DFT results

Calculations on W2Be3Si (P63/mmc, No. 194) with r²SCAN yield a bulk modulus K of 240 GPa.
Calculations on Ba3LaZr4Sb4 (P4/nmm, No. 129) with r²SCAN yield a bulk modulus K of 21 GPa.
With r²SCAN, we obtain for Ca2Pd2Sb (Immm, No. 71) a bulk modulus K of 74 GPa.
With r2SCAN+rVV10, we obtain for TlCo3S5 (P21/m, No. 11) a bulk modulus K of 83 GPa.
Calculations on KTi3N4 (R-3m, No. 166) with r²SCAN yield a bulk modulus K of 183 GPa.
With r²SCAN, we obtain for AlSi2C2N (P3m1, No. 156) a bulk modulus K of 220 GPa.
Calculations on half-Heusler HfIrBi (F-43m, No. 216) with r²SCAN yield a bulk modulus K of 151 GPa.
With r²SCAN, we obtain for AgNi2O4 (P2/m, No. 10) a bulk modulus K of 86 GPa.
Calculations on Ni8Cu3Ga4Ge4 (Amm2) with r²SCAN yield a bulk modulus K of 156 GPa.
With r²SCAN, we obtain for AgCu2TaSe4 (P-42m, No. 111) a bulk modulus K of 31 GPa.
With r²SCAN, we obtain for Ba2Pd (P-3m1) a bulk modulus K of 13 GPa.
With r²SCAN, we obtain for Ru7IrB16 (Pmm2) a bulk modulus K of 297 GPa.